{"compound": "Ag6AlSb", "space_group": "Pmm2", "method": "MACE-MPA-0 (machine-learned potential)", "remark": "without LO-TO splitting", "ω_max(Γ) [cm^-1]": 188}
{"compound": "Al3Zn", "space_group": "Pm-3m", "method": "PBEsol", "remark": "without LO-TO splitting", "ω_max(Γ) [cm^-1]": 304}
{"compound": "Ga2PAs", "space_group": "Pmn2_1", "method": "PBEsol", "remark": "without LO-TO splitting", "ω_max(Γ) [cm^-1]": 364}
{"compound": "Al2CS", "space_group": "R3m", "system": "under biaxial strain of -3% in the (0001) plane", "method": "PBE", "remark": "without LO-TO splitting", "ω_max(Γ) [cm^-1]": 728}
{"compound": "Cd2ZnS2Se", "space_group": "P3m1", "system": "+1.2% strain applied along the [11-20] axis", "method": "PBE", "remark": "without LO-TO splitting", "ω_max(Γ) [cm^-1]": 302}
{"compound": "MgZnSn2O6", "space_group": "R3", "method": "SevenNet-0 (machine-learned potential)", "remark": "without LO-TO splitting", "ω_max(Γ) [cm^-1]": 585}
{"compound": "MgZn3O4", "space_group": "P3m1", "system": "-3% strain along [0001], no Poisson relaxation", "method": "PBEsol", "remark": "without LO-TO splitting", "ω_max(Γ) [cm^-1]": 596}
{"compound": "InAlPAs", "space_group": "Pmm2", "method": "PET-OMAD-S (machine-learned potential)", "remark": "without LO-TO splitting", "ω_max(Γ) [cm^-1]": 397}